Calculations on Ru<sub>3</sub>OsTe<sub>4</sub>Se<sub>4</sub> in C2/m with vdW-DF-cx (remark: doubtful: it includes the strain energy of another functional's geometry) yield a mixing energy relative to OsTeSe and RuTeSe in the P2/m structure of -0.378 meV atom⁻¹.

With vdW-DF-cx, we obtain for RuOs<sub>3</sub>Te<sub>4</sub>Se<sub>4</sub> in C2/m (remark: doubtful: it includes the strain energy of another functional's geometry) a mixing energy relative to OsTeSe and RuTeSe in the P2/m structure of -0.711 meV atom⁻¹.